Computed values

Calculations on a near-interface V_Si at SiO2/4H-SiC(1-100) (5.5 Å into the 4H-SiC from interface 1, at a site bonded to 4 C) with r²SCAN (remark: one site in one model; a metastable level in HSE06; the defect moves or rebonds away from this site; the same calculation in HSE06 missed its lab check) yield a transition level above valence band of 4H-SiC (+1/-1) of 1.51 eV.